DFT results

| formula | space group | method | result |
|---|---|---|---|
| Cd3SbI3 | Pm | BLYP | shear modulus (Hill average) 5.24 GPa; Young's modulus (Hill average) 13.65 GPa; Poisson's ratio (Hill average) 0.303; longitudinal speed of sound in a polycrystal 2.090 km/s; transverse speed of sound in a polycrystal 1.111 km/s |
| Ti2Co2Cu2InAl | P-4m2 | SevenNet-l3i5 (machine-learned potential) | shear modulus (Hill average) 32.63 GPa; Young's modulus (Hill average) 90.91 GPa; elastic constant C11 196.1 GPa; elastic constant C12 84.85 GPa; elastic constant C13 137.7 GPa; elastic constant C33 178.2 GPa |